Relaxed structures from a DFT study of Al(CH3)2Br adsorbed on Al-terminated D023-ZrAl3(110)

They can include metastable forms and reference structures, such as a clean host or a free molecule. Learned potentials proposed many of the starting structures, and made any amorphous part.

A slab (Al67BrC2H6Zr18), relaxed in rev-vdW-DF2 with the first 48 atoms held:
94
Lattice="12.1265 0 0 -0.2084 12.1247 0 0 0 25" pbc="T T F"
Al 6.063 0 6
Al 0.993 1.01 6
Al 8.05 2.021 6
Al 2.979 3.031 6
Al 10.036 4.042 6
Al 4.966 5.052 6
Al -0.104 6.062 6
Al 6.952 7.073 6
Al 1.882 8.083 6
Al 8.938 9.094 6
Al 3.869 10.104 6
Al 10.925 11.114 6
Al 3.529 0.505 7.417
Zr 10.662 1.439 7.417
Zr 5.437 2.602 7.417
Al 0.444 3.537 7.417
Al 7.502 4.546 7.417
Zr 2.508 5.481 7.417
Zr 9.41 6.644 7.417
Al 4.416 7.579 7.417
Al 11.474 8.588 7.417
Zr 6.481 9.523 7.417
Zr 1.256 10.685 7.417
Al 8.389 11.62 7.417
Al 6.063 0 8.834
Al 0.993 1.01 8.834
Al 8.05 2.021 8.834
Al 2.979 3.031 8.834
Al 10.036 4.042 8.834
Al 4.966 5.052 8.834
Al -0.104 6.062 8.834
Al 6.952 7.073 8.834
Al 1.882 8.083 8.834
Al 8.938 9.094 8.834
Al 3.869 10.104 8.834
Al 10.925 11.114 8.834
Zr 3.451 0.581 10.25
Al 10.584 1.516 10.25
Al 5.515 2.525 10.25
Zr 0.522 3.46 10.25
Zr 7.423 4.623 10.25
Al 2.43 5.558 10.25
Al 9.488 6.567 10.25
Zr 4.495 7.502 10.25
Zr 11.396 8.665 10.25
Al 6.403 9.599 10.25
Al 1.334 10.608 10.25
Zr 8.467 11.543 10.25
Al 6.061 0.007 11.583
Al 8.054 2.024 11.587
Al 10.034 4.039 11.582
Al -0.099 6.069 11.568
Al 1.893 8.091 11.616
Al 3.863 10.102 11.576
Al 1.003 1.018 11.708
Al 2.97 3.024 11.713
Al 4.977 5.07 11.721
Al 6.932 7.052 11.723
Al 8.935 9.085 11.675
Al 10.905 11.087 11.753
Zr 10.67 1.445 13.048
Zr 5.456 2.604 13.048
Zr 2.494 5.495 13.043
Zr 9.417 6.622 13.039
Zr 6.47 9.538 13.047
Zr 1.288 10.688 13.081
Al 3.479 0.602 13.353
Al 0.497 3.5 13.363
Al 7.438 4.607 13.419
Al 4.439 7.542 13.416
Al 11.403 8.673 13.397
Al 8.498 11.534 13.404
Al 6.085 0.02 14.236
Al 8.07 2.006 14.241
Al 10.034 4.024 14.233
Al 12.009 6.038 14.208
Al 3.927 10.138 14.207
Al 1.831 8.026 14.373
Al 0.981 1.081 14.495
Al 2.966 3.04 14.519
Al 4.966 5.08 14.54
Al 6.926 7.057 14.542
Al 8.901 9.037 14.452
Al 10.967 11.187 14.818
Al 1.687 10.707 15.853
C 10.586 10.959 16.785
Br 1.595 8.361 16.882
H 9.514 11.141 16.969
H 2.761 0.611 17.239
H 10.835 9.96 17.175
H 11.142 11.707 17.375
C 2.239 11.705 17.465
H 3.08 11.19 17.956
H 1.412 11.751 18.192

A slab (Al67BrC2H6Zr18), relaxed in rev-vdW-DF2 with the first 48 atoms held:
94
Lattice="12.1265 0 0 -0.2084 12.1247 0 0 0 25" pbc="T T F"
Al 6.063 0 6
Al 0.993 1.01 6
Al 8.05 2.021 6
Al 2.979 3.031 6
Al 10.036 4.042 6
Al 4.966 5.052 6
Al -0.104 6.062 6
Al 6.952 7.073 6
Al 1.882 8.083 6
Al 8.938 9.094 6
Al 3.869 10.104 6
Al 10.925 11.114 6
Al 3.529 0.505 7.417
Zr 10.662 1.439 7.417
Zr 5.437 2.602 7.417
Al 0.444 3.537 7.417
Al 7.502 4.546 7.417
Zr 2.508 5.481 7.417
Zr 9.41 6.644 7.417
Al 4.416 7.579 7.417
Al 11.474 8.588 7.417
Zr 6.481 9.523 7.417
Zr 1.256 10.685 7.417
Al 8.389 11.62 7.417
Al 6.063 0 8.834
Al 0.993 1.01 8.834
Al 8.05 2.021 8.834
Al 2.979 3.031 8.834
Al 10.036 4.042 8.834
Al 4.966 5.052 8.834
Al -0.104 6.062 8.834
Al 6.952 7.073 8.834
Al 1.882 8.083 8.834
Al 8.938 9.094 8.834
Al 3.869 10.104 8.834
Al 10.925 11.114 8.834
Zr 3.451 0.581 10.25
Al 10.584 1.516 10.25
Al 5.515 2.525 10.25
Zr 0.522 3.46 10.25
Zr 7.423 4.623 10.25
Al 2.43 5.558 10.25
Al 9.488 6.567 10.25
Zr 4.495 7.502 10.25
Zr 11.396 8.665 10.25
Al 6.403 9.599 10.25
Al 1.334 10.608 10.25
Zr 8.467 11.543 10.25
Al 6.061 0 11.587
Al 8.051 2.03 11.587
Al 10.047 4.049 11.563
Al 12.012 6.06 11.593
Al 1.88 8.083 11.588
Al 3.875 10.106 11.588
Al 1.014 1.029 11.722
Al 2.959 3.01 11.726
Al 4.953 5.042 11.671
Al 6.924 7.047 11.75
Al 8.948 9.099 11.702
Al 10.931 11.12 11.677
Zr 10.654 1.462 13.043
Zr 5.446 2.579 13.043
Zr 2.481 5.494 13.049
Zr 6.489 9.528 13.049
Zr 1.284 10.676 13.042
Zr 9.412 6.644 13.096
Al 11.398 8.686 13.341
Al 3.478 0.556 13.405
Al 0.492 3.487 13.428
Al 7.389 4.647 13.405
Al 4.494 7.506 13.363
Al 8.466 11.564 13.404
Al 8.041 2.017 14.236
Al 10.002 4.001 14.194
Al -0.084 6.089 14.238
Al 1.883 8.096 14.243
Al 3.894 10.087 14.244
Al 5.867 12.107 14.239
Al 4.905 5.006 14.442
Al 1.018 1.023 14.541
Al 2.959 3.007 14.544
Al 10.966 11.146 14.452
Al 8.902 9.137 14.585
Al 6.904 7.159 14.781
Al 9.585 6.617 15.869
C 6.465 6.882 16.739
H 5.389 7.093 16.869
Br 9.64 8.982 17.007
H 6.66 5.866 17.116
H 9.515 4.475 17.32
H 7.011 7.595 17.377
C 9.752 5.535 17.507
H 10.784 5.581 17.89
H 9.082 5.904 18.299

A slab (Al67BrC2H6Zr18), relaxed in rev-vdW-DF2 with the first 48 atoms held:
94
Lattice="12.1265 0 0 -0.2084 12.1247 0 0 0 25" pbc="T T F"
Al 6.063 0 6
Al 0.993 1.01 6
Al 8.05 2.021 6
Al 2.979 3.031 6
Al 10.036 4.042 6
Al 4.966 5.052 6
Al -0.104 6.062 6
Al 6.952 7.073 6
Al 1.882 8.083 6
Al 8.938 9.094 6
Al 3.869 10.104 6
Al 10.925 11.114 6
Al 3.529 0.505 7.417
Zr 10.662 1.439 7.417
Zr 5.437 2.602 7.417
Al 0.444 3.537 7.417
Al 7.502 4.546 7.417
Zr 2.508 5.481 7.417
Zr 9.41 6.644 7.417
Al 4.416 7.579 7.417
Al 11.474 8.588 7.417
Zr 6.481 9.523 7.417
Zr 1.256 10.685 7.417
Al 8.389 11.62 7.417
Al 6.063 0 8.834
Al 0.993 1.01 8.834
Al 8.05 2.021 8.834
Al 2.979 3.031 8.834
Al 10.036 4.042 8.834
Al 4.966 5.052 8.834
Al -0.104 6.062 8.834
Al 6.952 7.073 8.834
Al 1.882 8.083 8.834
Al 8.938 9.094 8.834
Al 3.869 10.104 8.834
Al 10.925 11.114 8.834
Zr 3.451 0.581 10.25
Al 10.584 1.516 10.25
Al 5.515 2.525 10.25
Zr 0.522 3.46 10.25
Zr 7.423 4.623 10.25
Al 2.43 5.558 10.25
Al 9.488 6.567 10.25
Zr 4.495 7.502 10.25
Zr 11.396 8.665 10.25
Al 6.403 9.599 10.25
Al 1.334 10.608 10.25
Zr 8.467 11.543 10.25
Al 8.054 2.02 11.563
Al 10.038 4.047 11.645
Al -0.104 6.058 11.553
Al 1.877 8.088 11.584
Al 3.87 10.107 11.586
Al 5.852 12.119 11.582
Al 1.001 1.031 11.726
Al 2.957 3.012 11.723
Al 4.966 5.049 11.685
Al 6.943 7.056 11.71
Al 8.952 9.108 11.71
Al 10.913 11.109 11.717
Zr 5.44 2.579 13.036
Zr 2.5 5.494 13.049
Zr 1.271 10.689 13.045
Zr 10.641 1.455 13.054
Zr 9.437 6.643 13.052
Zr 6.487 9.515 13.062
Al 7.455 4.597 13.346
Al 3.459 0.569 13.422
Al 0.46 3.508 13.435
Al 11.421 8.679 13.369
Al 8.45 11.558 13.393
Al 4.512 7.492 13.461
Al 8.028 1.984 14.195
Al -0.066 6.114 14.177
Al 1.898 8.101 14.231
Al 3.876 10.098 14.238
Al 5.848 12.105 14.234
Al 0.988 1.04 14.546
Al 2.958 3.019 14.543
Al 9.989 4.026 14.459
Al 4.964 5.006 14.467
Al 8.945 9.116 14.511
Al 10.919 11.119 14.532
Al 7.005 7.086 14.629
Al 9.612 6.274 15.914
C 9.798 4.084 16.598
H 10.617 3.345 16.672
H 8.849 3.567 16.804
H 10.921 8.217 17.036
Br 7.289 6.5 17.074
H 11.777 6.684 17.298
C 10.776 7.148 17.262
H 9.991 4.74 17.467
H 10.343 7.073 18.273

A slab (Al67BrC2H6Zr18), relaxed in rev-vdW-DF2 with the first 48 atoms held:
94
Lattice="12.1265 0 0 -0.2084 12.1247 0 0 0 25" pbc="T T F"
Al 6.063 0 6
Al 0.993 1.01 6
Al 8.05 2.021 6
Al 2.979 3.031 6
Al 10.036 4.042 6
Al 4.966 5.052 6
Al -0.104 6.062 6
Al 6.952 7.073 6
Al 1.882 8.083 6
Al 8.938 9.094 6
Al 3.869 10.104 6
Al 10.925 11.114 6
Al 3.529 0.505 7.417
Zr 10.662 1.439 7.417
Zr 5.437 2.602 7.417
Al 0.444 3.537 7.417
Al 7.502 4.546 7.417
Zr 2.508 5.481 7.417
Zr 9.41 6.644 7.417
Al 4.416 7.579 7.417
Al 11.474 8.588 7.417
Zr 6.481 9.523 7.417
Zr 1.256 10.685 7.417
Al 8.389 11.62 7.417
Al 6.063 0 8.834
Al 0.993 1.01 8.834
Al 8.05 2.021 8.834
Al 2.979 3.031 8.834
Al 10.036 4.042 8.834
Al 4.966 5.052 8.834
Al -0.104 6.062 8.834
Al 6.952 7.073 8.834
Al 1.882 8.083 8.834
Al 8.938 9.094 8.834
Al 3.869 10.104 8.834
Al 10.925 11.114 8.834
Zr 3.451 0.581 10.25
Al 10.584 1.516 10.25
Al 5.515 2.525 10.25
Zr 0.522 3.46 10.25
Zr 7.423 4.623 10.25
Al 2.43 5.558 10.25
Al 9.488 6.567 10.25
Zr 4.495 7.502 10.25
Zr 11.396 8.665 10.25
Al 6.403 9.599 10.25
Al 1.334 10.608 10.25
Zr 8.467 11.543 10.25
Al 8.051 2.021 11.558
Al 10.039 4.045 11.582
Al 12.021 6.06 11.583
Al 1.886 8.082 11.562
Al 3.869 10.105 11.6
Al 5.856 12.123 11.63
Al 1.012 1.021 11.721
Al 2.971 3.011 11.722
Al 4.979 5.065 11.717
Al 6.934 7.066 11.715
Al 8.944 9.11 11.71
Al 10.913 11.102 11.716
Zr 10.666 1.453 13.043
Zr 5.459 2.601 13.045
Zr 2.496 5.476 13.043
Zr 1.258 10.665 13.043
Zr 9.403 6.651 13.056
Zr 6.458 9.546 13.07
Al 3.525 0.507 13.426
Al 0.522 3.46 13.437
Al 7.43 4.629 13.41
Al 4.452 7.524 13.359
Al 11.405 8.651 13.402
Al 8.433 11.595 13.361
Al 8.079 2.076 14.184
Al 10.047 4.055 14.231
Al 12.014 6.051 14.234
Al 1.841 8.055 14.199
Al 3.817 10.035 14.347
Al 6.11 0.061 14.421
Al 1.028 0.996 14.542
Al 2.995 2.996 14.541
Al 4.964 5.067 14.54
Al 6.934 7.082 14.533
Al 8.944 9.101 14.519
Al 10.909 11.111 14.533
Al 6.332 10.064 15.971
H 5.69 0.992 16.509
C 6.34 0.101 16.574
H 7.355 0.45 16.822
Br 3.967 9.596 16.858
C 7.427 9.487 17.518
H 8.466 9.856 17.459
H 5.726 11.699 17.454
H 7.474 8.388 17.587
H 6.997 9.862 18.461

A slab (Al67BrC2H6Zr18), relaxed in rev-vdW-DF2 with the first 48 atoms held:
94
Lattice="12.1265 0 0 -0.2084 12.1247 0 0 0 25" pbc="T T F"
Al 6.063 0 6
Al 0.993 1.01 6
Al 8.05 2.021 6
Al 2.979 3.031 6
Al 10.036 4.042 6
Al 4.966 5.052 6
Al -0.104 6.062 6
Al 6.952 7.073 6
Al 1.882 8.083 6
Al 8.938 9.094 6
Al 3.869 10.104 6
Al 10.925 11.114 6
Al 3.529 0.505 7.417
Zr 10.662 1.439 7.417
Zr 5.437 2.602 7.417
Al 0.444 3.537 7.417
Al 7.502 4.546 7.417
Zr 2.508 5.481 7.417
Zr 9.41 6.644 7.417
Al 4.416 7.579 7.417
Al 11.474 8.588 7.417
Zr 6.481 9.523 7.417
Zr 1.256 10.685 7.417
Al 8.389 11.62 7.417
Al 6.063 0 8.834
Al 0.993 1.01 8.834
Al 8.05 2.021 8.834
Al 2.979 3.031 8.834
Al 10.036 4.042 8.834
Al 4.966 5.052 8.834
Al -0.104 6.062 8.834
Al 6.952 7.073 8.834
Al 1.882 8.083 8.834
Al 8.938 9.094 8.834
Al 3.869 10.104 8.834
Al 10.925 11.114 8.834
Zr 3.451 0.581 10.25
Al 10.584 1.516 10.25
Al 5.515 2.525 10.25
Zr 0.522 3.46 10.25
Zr 7.423 4.623 10.25
Al 2.43 5.558 10.25
Al 9.488 6.567 10.25
Zr 4.495 7.502 10.25
Zr 11.396 8.665 10.25
Al 6.403 9.599 10.25
Al 1.334 10.608 10.25
Zr 8.467 11.543 10.25
Al 6.061 0.002 11.629
Al 8.049 2.02 11.601
Al 10.032 4.043 11.562
Al -0.103 6.065 11.583
Al 1.879 8.08 11.582
Al 3.867 10.103 11.557
Al 1.005 1.023 11.716
Al 2.974 3.015 11.71
Al 4.984 5.059 11.715
Al 6.939 7.06 11.717
Al 8.947 9.113 11.722
Al 10.905 11.104 11.721
Zr 10.659 1.459 13.043
Zr 9.422 6.648 13.043
Zr 6.459 9.524 13.045
Zr 1.252 10.672 13.043
Zr 5.46 2.578 13.07
Zr 2.515 5.473 13.056
Al 3.485 0.529 13.36
Al 0.513 3.474 13.402
Al 7.466 4.6 13.359
Al 4.488 7.496 13.411
Al 11.396 8.664 13.436
Al 8.393 11.617 13.426
Al 10.077 4.069 14.2
Al -0.096 6.074 14.234
Al 1.871 8.069 14.231
Al 3.839 10.048 14.184
Al 8.1 2.089 14.348
Al 5.808 12.063 14.419
Al 1.009 1.014 14.533
Al 2.974 3.024 14.518
Al 4.984 5.042 14.533
Al 6.954 7.057 14.54
Al 8.923 9.128 14.541
Al 10.89 11.128 14.542
Al 5.583 2.059 15.97
H 6.222 11.129 16.506
C 5.575 12.023 16.573
H 4.558 11.677 16.821
Br 7.946 2.529 16.859
H 3.439 2.291 17.444
H 6.191 0.422 17.454
C 4.485 2.636 17.516
H 4.463 3.735 17.601
H 4.898 2.236 18.457
